Calculated properties

[HSE06 on r²SCAN geometries] amorphous InGaZnO4 cooled from the melt at 3 K/ps, O atom (bonded to 2 In, 1 Ga and 1 Zn; 2.87 Å from the defect) at an O vacancy holding two H (charge 0; as two H on metals; the missing O was bonded to 2 In and 1 Ga; nearest metals Ga at 1.9 Å, In at 2.0 Å, In at 2.5 Å, Zn at 3.1 Å and Ga at 3.4 Å) (remark: such values missed their lab check; a learned potential made the glass; the sign means little, as η is near 1): ¹⁷O C_Q = 2.50 MHz
[r²SCAN+rVV10] Pt(111) with 0.9 F per nm² on its terrace, etch step *PtF3 + *F → PtF4(g) (the Pt is an adatom, and takes F from the terrace), 1.07 nm² cell (remark: not checked against measurements; its electronic state is in doubt; the open-shell product is less sure): ΔE_rxn including desorption of the products = 3.12 eV, desorption energy of the product molecule = 3.23 eV
[PBEsol on HSE06 geometries] monoclinic ZrO2 (P21/c), F on O's site, charge 0, spin 1/2, on the O site with 3 Zr at a mean 2.09 Å, about C1 symmetry, nucleus: Zr with 7 O at 2.06 to 2.25 Å, 3.41 Å from the atom with the most spin (remark: not checked against measurements): ⁹¹Zr nuclear quadrupole coupling constant (NQCC) = -26.0 MHz
[r²SCAN ΔSCF on r²SCAN+rVV10 geometries] clean (-111)-oriented monoclinic HfO2 surface, F atom (bonded to W, and to Hf of the surface; one of 2 alike) of intact adsorbed WF6, adsorbate coverage of 0.76 per nm² (remark: its lab check passed, but had no case like this; at best metastable, as a reacted form is lower): F 1s binding energy (referenced to the vacuum level of the adsorbate-free surface, calibrated to one measured line) = 690.26 eV
[HSE06-D3(BJ)//r²SCAN+rVV10] Cu2O(100) with 5.6 bridging OH per nm² (a model of copper's native oxide), carrying the product of O-H* + Ru(PhEt)(Et-chd) → O-Ru(PhEt)(Et-chd·H)*, reaction Ru(PhEt)(Et-chd·H)* + H2 → RuH(PhEt)* + Et-chd·H2, surface cell area 1.43 nm² (remark: not checked against measurements): ΔE, separated reactants → separated products = -0.88 eV
[HSE06-D3//r²SCAN+rVV10] Ta(NMe2)5 adsorbed on amorphous SiO2 with 4.1 Si-CH3 per nm², molecularly adsorbed at 0.69 per nm² (remark: not checked against measurements; one small patch, and a learned potential made the glass): adsorption energy (negative if bound) = -0.85 eV
[r²SCAN] B2 TiOs, DFT-r2SCAN optimised crystal structure: resistivity–mean free path product, constant-λ approximation = 21.9 ×10⁻¹⁶ Ω m²
[ωB97X-D3(BJ)] the reactant complex of the gas-phase oxidative addition Ru(CH3)Cp(CO) + HCl → RuH(CH3)CpCl(CO), singlet: length of the Cl–H bond that is cleaved in the reaction = 1.29 Å, chlorine-hydrogen bond order from Mayer analysis for the bond that the reaction breaks = 0.93, Ru–Cl distance (bond formed in the reaction) = 2.43 Å, Mayer bond index of the Ru-Cl bond that the reaction creates = 0.44, Ru–H distance (bond formed in the reaction) = 2.98 Å, Mayer bond index of the Ru-H bond that the reaction creates = 0.00
[ωB97X-D3(BJ)] gaseous Mn(CO), name: carbonylmanganese: zero-point vibrational energy = 0.143 eV
[LDA + Landauer transport] O-decorated interface (7.8 O/nm²) between two B20 CoSi(001) crystals, layers listed bottom to top, close-packed directions aligned (remark: the same calculation in r2SCAN missed its lab check on sharp joins of pure metals; an idealized interface; sensitive to the cell, as the crystal has few channels; its magnetic state is unsure; a lower structure may exist): Sharvin-corrected specific resistance = 29.9 fΩ m², electron reflection coefficient R (mean) = 70.0 %, specific Landauer conductance (per unit area) = 0.02341 ×10¹⁵ S/m²
[rev-vdW-DF2 on r²SCAN+rVV10 geometries] one Sn atom on free-standing monolayer 1H-WSe2 with one Se vacancy in the upper face (remark: the same calculation in r2SCAN+rVV10 missed its lab check): E_sheet + E_free atom − E_sheet+atom at the most stable site = 3.08 eV, E_TS − E_free atom for penetration through the sheet = 3.16 eV, lowest-energy-site energy with respect to an adatom on the pristine monolayer = -2.11 eV, transition-state energy for passing through the sheet, relative to an adatom on the pristine sheet = 4.13 eV
[r²SCAN] beta-Ga2O3, As(Ga), defect charge 0, Ga site with CN = 6, host d(Ga–O) = 1.94–2.07 Å: average Bader charge of 4 Ga atoms 3.3 Å from the defect center = 1.91 e, Bader charge of one O atom 3.3 Å from the defect center = -1.29 e